Compound & System & Method & Remark & Result \\
\hline
amorphous Ga-Zn oxide (Ga:Zn = 1:5) & O atom (bonded to 1 Ga and 2 Zn; 2.82 Å from the defect) at an O vacancy holding two H (charge 0; as two H on metals; the missing O was bonded to 1 Ga and 3 Zn; nearest metals Zn at 1.6 Å, Ga at 2.0 Å, Zn at 2.2 Å, Zn at 2.3 Å and Ga at 3.3 Å) & HSE06 on r2SCAN geometries & such values missed their lab check; a learned potential made the glass & ¹⁷O quadrupolar coupling constant C_Q 4.98 MHz \\
amorphous indium gallium zinc oxide with an atomic ratio of In:Ga:Zn = 2:1:3 & O atom (bonded to 2 In and 1 Zn; 3.51 Å from the defect) at an O vacancy (charge 0; the missing O was bonded to 3 In; nearest metals In at 1.9 Å, In at 2.0 Å, In at 2.6 Å, Ga at 2.7 Å and Ga at 3.2 Å) & DFT (r2SCAN) & such values missed their lab check; a learned potential made the glass & ¹⁷O quadrupolar coupling constant C_Q 5.19 MHz; EFG asymmetry parameter η 0.78 \\
amorphous indium zinc oxide with an atomic In:Zn ratio of 1:2 & O atom (of a hydroxyl; neighbours Zn at 1.92 Å (which has 4 O), Zn at 2.04 Å (4 O), In at 2.35 Å (6 O); H at 1.000 Å; 1.0 Å from the defect) at interstitial H (charge -1; as a hydroxyl; nearest metals Zn at 2.3 Å, Zn at 2.4 Å, In at 2.8 Å, Zn at 3.0 Å and In at 3.0 Å) & LAK on r2SCAN geometries & such values missed their lab check; a learned potential made the glass; it may ionize in a larger cell; metals trap two of the electrons, and in HSE06 such forms are almost never as stable as charge +1 & ¹⁷O quadrupolar coupling constant C_Q -4.29 MHz; EFG asymmetry parameter η 0.30 \\
amorphous indium gallium zinc oxide with an atomic ratio of In:Ga:Zn = 1:1:2 & O atom (bonded to 2 Ga and 1 Zn; 2.77 Å from the defect) at an O vacancy (charge 0; the missing O was bonded to 2 Ga and 1 Zn; nearest metals Ga at 1.5 Å, Ga at 1.7 Å, Zn at 2.0 Å, Zn at 3.5 Å and Ga at 3.6 Å) & LAK on r2SCAN geometries & such values missed their lab check; a learned potential made the glass & ¹⁷O quadrupolar coupling constant C_Q 4.55 MHz \\
amorphous indium gallium oxide with an atomic In:Ga ratio of 1:5 & O atom (bonded to 1 In and 2 Ga; 3.57 Å from the defect) at an O vacancy (charge 0; the missing O was bonded to 1 In and 2 Ga; nearest metals Ga at 1.6 Å, Ga at 2.1 Å, In at 2.2 Å, Ga at 3.0 Å and Ga at 3.3 Å) & DFT (r2SCAN) & such values missed their lab check; a learned potential made the glass & ¹⁷O quadrupolar coupling constant C_Q 5.29 MHz; EFG asymmetry parameter η 0.74 \\
amorphous In-Ga-Zn oxide (In:Ga:Zn = 3:1:1) & O atom (bonded to 3 In and 1 Ga; 3.45 Å from the defect) at an O vacancy holding one H (charge +1; as H on metal; the missing O was bonded to 2 In, 1 Ga and 1 Zn; nearest metals Ga at 1.7 Å, In at 2.2 Å, In at 2.3 Å, Zn at 2.7 Å and Ga at 3.2 Å) & DFT (r2SCAN) & such values missed their lab check; a learned potential made the glass; includes a lasting rearrangement of the glass & ¹⁷O quadrupolar coupling constant C_Q -1.85 MHz; EFG asymmetry parameter η 0.35 \\
amorphous indium gallium oxide with an atomic In:Ga ratio of 1:1 & O atom (bonded to 1 In and 2 Ga; to 2 In and 2 Ga without the defect; 3.06 Å from the defect) at interstitial H (charge +1; as a hydroxyl; nearest metals In at 2.5 Å, Ga at 2.7 Å, In at 2.7 Å, In at 2.8 Å and Ga at 2.9 Å) & LAK on r2SCAN geometries & such values missed their lab check; a learned potential made the glass & ¹⁷O quadrupolar coupling constant C_Q 3.16 MHz \\
amorphous In-Ga oxide (In:Ga = 2:1) & O atom (bonded to 3 In and 1 Ga; 3.49 Å from the defect) at an O vacancy holding two H (charge +2; as one H on metal and a hydroxyl; the missing O was bonded to 1 In and 2 Ga; nearest metals Ga at 2.0 Å, Ga at 2.1 Å, In at 2.4 Å, In at 3.0 Å and Ga at 3.7 Å) & DFT (r2SCAN) & such values missed their lab check; a learned potential made the glass & ¹⁷O quadrupolar coupling constant C_Q 2.32 MHz; EFG asymmetry parameter η 0.60 \\
amorphous gallium zinc oxide with an atomic Ga:Zn ratio of 1:2 & O atom (bonded to 2 Ga and 1 Zn at 1.84 to 1.95 Å), melt-quench model no. 7, without defects & HSE06 on r2SCAN geometries & such values missed their lab check; a learned potential made the glass & ¹⁷O quadrupolar coupling constant C_Q 4.66 MHz \\
amorphous gallium zinc oxide with an atomic Ga:Zn ratio of 1:1 & O atom (bonded to 1 Ga and 3 Zn; 3.47 Å from the defect) at an O vacancy holding one H (charge +1; as H on metal; the missing O was bonded to 1 Ga and 3 Zn; nearest metals Zn at 2.0 Å, Zn at 2.0 Å, Ga at 2.1 Å, Zn at 2.1 Å and Ga at 3.2 Å) & LAK on r2SCAN geometries & such values missed their lab check; a learned potential made the glass & ¹⁷O quadrupolar coupling constant C_Q -2.33 MHz \\
amorphous indium zinc oxide with an atomic In:Zn ratio of 5:1 & O atom (bonded to 3 In; 3.69 Å from the defect) at an O vacancy with one H 2.1 Å away (charge -1; as H on metal; the missing O was bonded to 3 In; the metals nearest to the vacant site are In at 1.7 Å, In at 1.8 Å, In at 2.2 Å, In at 3.6 Å and In at 3.9 Å) & HSE06 on r2SCAN geometries & such values missed their lab check; a learned potential made the glass; the structure isn't a minimum in HSE06; metals trap two of the electrons, and in HSE06 such forms are almost never as stable as charge +1 & ¹⁷O quadrupolar coupling constant C_Q 5.92 MHz \\
amorphous indium gallium zinc oxide with an atomic ratio of In:Ga:Zn = 2:3:1 & O atom (bonded to 2 Ga and 1 Zn at 1.83 to 1.98 Å), melt-quench model no. 5, without defects & DFT (r2SCAN) & such values missed their lab check; a learned potential made the glass & ¹⁷O quadrupolar coupling constant C_Q 6.11 MHz; EFG asymmetry parameter η 0.27 \\
amorphous indium gallium oxide with an atomic In:Ga ratio of 1:2 & O atom (bonded to 1 In and 3 Ga; 2.75 Å from the defect) at an O vacancy (charge +2; the missing O was bonded to 1 In and 2 Ga; nearest metals In at 2.4 Å, Ga at 2.5 Å, Ga at 2.6 Å, Ga at 2.8 Å and Ga at 3.2 Å) & DFT (r2SCAN) & such values missed their lab check; a learned potential made the glass; includes a lasting rearrangement of the glass & ¹⁷O quadrupolar coupling constant C_Q 3.79 MHz; EFG asymmetry parameter η 0.38 \\
amorphous gallium zinc oxide with an atomic Ga:Zn ratio of 2:1 & O atom (bonded to 2 Ga and 2 Zn at 1.90 to 2.14 Å), melt-quench model no. 6, without defects & DFT (r2SCAN) & such values missed their lab check; a learned potential made the glass & ¹⁷O quadrupolar coupling constant C_Q -2.40 MHz; EFG asymmetry parameter η 0.09 \\
amorphous indium gallium zinc oxide with an atomic ratio of In:Ga:Zn = 2:1:2 & O atom (bonded to 1 In, 1 Ga and 2 Zn; 2.72 Å from the defect) at an O vacancy holding one H (charge -1; as H on metal; the missing O was bonded to 1 In, 1 Ga and 1 Zn; nearest metals Ga at 1.5 Å, Zn at 1.9 Å, In at 2.0 Å, Zn at 3.4 Å and Zn at 3.7 Å) & DFT (r2SCAN) & such values missed their lab check; a learned potential made the glass; it may ionize in a larger cell; metals trap two of the electrons, and in HSE06 such forms are almost never as stable as charge +1 & ¹⁷O quadrupolar coupling constant C_Q -2.56 MHz; EFG asymmetry parameter η 0.51 \\
amorphous In-Ga-Zn oxide (In:Ga:Zn = 3:2:1) & O atom (bonded to 1 In, 1 Ga and 2 Zn; 3.10 Å from the defect) at interstitial H (charge +1; as a hydroxyl; nearest metals Ga at 2.2 Å, Ga at 2.4 Å, Zn at 2.5 Å, In at 3.0 Å and In at 3.0 Å) & LAK on r2SCAN geometries & such values missed their lab check; a learned potential made the glass & ¹⁷O quadrupolar coupling constant C_Q -4.30 MHz \\
amorphous indium gallium zinc oxide with an atomic ratio of In:Ga:Zn = 5:1:6 & O atom (neighbours Zn at 1.90 Å (which has 3 O), Zn at 1.91 Å (3 O), Zn at 1.98 Å (5 O), In at 2.23 Å (5 O); 3.08 Å from the defect) at an O vacancy (charge +2; the missing O was bonded to 4 Zn; nearest metals Zn at 2.5 Å, Zn at 2.6 Å, Zn at 2.6 Å, Zn at 2.9 Å and Zn at 3.0 Å) & LAK on r2SCAN geometries & such values missed their lab check; a learned potential made the glass; the sign means little, as η is near 1 & ¹⁷O quadrupolar coupling constant C_Q 1.82 MHz; EFG asymmetry parameter η 0.79 \\
amorphous indium gallium zinc oxide with an atomic ratio of In:Ga:Zn = 1:3:2 & O atom (bonded to 2 Ga and 2 Zn; 3.63 Å from the defect) at interstitial H (charge +1; as a hydroxyl; nearest metals Ga at 2.5 Å, Ga at 2.5 Å, Ga at 3.3 Å, Zn at 3.4 Å and Ga at 3.5 Å) & LAK on r2SCAN geometries & such values missed their lab check; a learned potential made the glass & ¹⁷O quadrupolar coupling constant C_Q 2.74 MHz \\
amorphous indium gallium zinc oxide with an atomic ratio of In:Ga:Zn = 3:1:2 & O atom (bonded to 3 In and 1 Zn; 3.29 Å from the defect) at two interstitial H from a split H2 (charge 0; as one H on metal and a hydroxyl; the metals nearest to either H are Zn at 1.6 Å, Zn at 1.9 Å, Ga at 2.3 Å, Zn at 2.5 Å and In at 2.7 Å) & HSE06 on r2SCAN geometries & such values missed their lab check; a learned potential made the glass; includes a lasting rearrangement of the glass & ¹⁷O quadrupolar coupling constant C_Q -1.38 MHz \\
amorphous InGaZnO4 & O atom (bonded to 1 In, 1 Ga and 1 Zn; 3.07 Å from the defect) at an O vacancy with one H 2.7 Å away (charge -1; as H on metal; the missing O was bonded to 1 In and 3 Zn; the metals nearest to the vacant site are In at 1.4 Å, Zn at 2.2 Å, Zn at 2.4 Å, Zn at 3.0 Å and In at 3.2 Å) & LAK on r2SCAN geometries & such values missed their lab check; a learned potential made the glass; metals trap two of the electrons, and in HSE06 such forms are almost never as stable as charge +1; includes a lasting rearrangement of the glass & ¹⁷O quadrupolar coupling constant C_Q 5.69 MHz \\
amorphous indium gallium zinc oxide with an atomic ratio of In:Ga:Zn = 4:1:1 & O atom (bonded to 4 In at 2.12 to 2.26 Å), melt-quench model no. 5, without defects & HSE06 on r2SCAN geometries & such values missed their lab check; a learned potential made the glass & ¹⁷O quadrupolar coupling constant C_Q 2.45 MHz \\
amorphous indium gallium zinc oxide with an atomic ratio of In:Ga:Zn = 1:3:6 & O atom (bonded to 1 In and 2 Zn; 3.69 Å from the defect) at an O vacancy (charge +2; the missing O was bonded to 4 Zn; nearest metals Zn at 2.4 Å, Zn at 2.8 Å, Zn at 3.0 Å, Zn at 3.1 Å and Ga at 3.6 Å) & LAK on r2SCAN geometries & such values missed their lab check; a learned potential made the glass; includes a lasting rearrangement of the glass & ¹⁷O quadrupolar coupling constant C_Q 4.69 MHz \\
amorphous indium zinc oxide with an atomic In:Zn ratio of 2:1 & O atom (bonded to 1 In and 3 Zn; 3.34 Å from the defect) at an O vacancy with one H 3.8 Å away (charge -1; as H on metal; the missing O was bonded to 3 In and 1 Zn; the metals nearest to the vacant site are Zn at 1.8 Å, In at 1.8 Å, In at 2.2 Å, Zn at 2.9 Å and In at 3.2 Å) & DFT (r2SCAN) & such values missed their lab check; a learned potential made the glass; it may ionize in a larger cell; metals trap two of the electrons, and in HSE06 such forms are almost never as stable as charge +1 & ¹⁷O quadrupolar coupling constant C_Q 1.42 MHz; EFG asymmetry parameter η 0.20 \\
amorphous indium gallium zinc oxide with an atomic ratio of In:Ga:Zn = 10:1:1 & O atom (bonded to 3 In at 2.09 to 2.18 Å), melt-quench model no. 6, without defects & HSE06 on r2SCAN geometries & such values missed their lab check; a learned potential made the glass & ¹⁷O quadrupolar coupling constant C_Q 2.67 MHz \\